We ran PBEsol on the (010) surface of Na6ZnSn2 (C2/m) (5.4 Å film) and found that its electron work function is 2.4 eV.

When the (110) facet of tantalum phosphide TaP (I4_1md) (d_slab = 4.7 Å) is calculated with HSEsol, the electron work function is 4.7 eV.